melt-quenched amorphous silver-silicon-sulfur (20 at.% Ag, 23 at.% Si and 57 at.% S) by r²SCAN+rVV10 (remark: a learned potential made the glass) → mean Born effective charge of silver 1.04 e, mean Born effective charge of sulfur -1.48 e, mean Born effective charge of silicon 2.75 e
melt-quenched amorphous Ba₁₁.₂O₆₁.₄Bi₉.₁Si₁₈.₃ by r²SCAN+rVV10 (remark: a learned potential made the glass) → mean Born effective charge of barium 2.73 e, mean Born effective charge of bismuth 3.58 e, mean Born effective charge of oxygen -1.97 e, mean Born effective charge of silicon 3.18 e
amorphous Ag24Sb13Si10Se53 by r²SCAN+rVV10 (remark: a learned potential made the glass) → mean Born effective charge of silver 1.14 e, mean Born effective charge of antimony 3.41 e, mean Born effective charge of selenium -1.84 e, mean Born effective charge of silicon 2.62 e
amorphous In79Zn21 oxide by r²SCAN+rVV10 (remark: a learned potential made the glass) → mean Born effective charge of indium 3.25 e, mean Born effective charge of oxygen -2.17 e, mean Born effective charge of zinc 2.16 e
melt-quenched amorphous Si₀.₅₇₇N₀.₄₂₃:H (48 at.% H, 2.353 g/cm3) by r²SCAN+rVV10 (remark: a learned potential made the glass; the glass is under strong stress) → mean Born effective charge of hydrogen -0.48 e, mean Born effective charge of nitrogen -2.55 e, mean Born effective charge of silicon 2.63 e
melt-quenched amorphous Si-Al-B-Ca-O (cation ratio Si:Al:B:Ca = 49:17:17:17) by r²SCAN+rVV10 (remark: a learned potential made the glass) → mean Born effective charge of aluminum 2.69 e, mean Born effective charge of boron 2.23 e, mean Born effective charge of calcium 2.35 e, mean Born effective charge of oxygen -1.67 e, mean Born effective charge of silicon 3.16 e
melt-quenched amorphous Si-Al-Ca-O (cation ratio Si:Al:Ca = 41:38:21) by r²SCAN+rVV10 (remark: a learned potential made the glass) → mean Born effective charge of aluminum 2.66 e, mean Born effective charge of calcium 2.37 e, mean Born effective charge of oxygen -1.74 e, mean Born effective charge of silicon 3.09 e
melt-quenched amorphous Al-La-Ba-O (cation ratio Al:La:Ba = 49:34:17) by r²SCAN+rVV10 (remark: a learned potential made the glass) → mean Born effective charge of aluminum 2.58 e, mean Born effective charge of barium 2.68 e, mean Born effective charge of lanthanum 3.90 e, mean Born effective charge of oxygen -2.15 e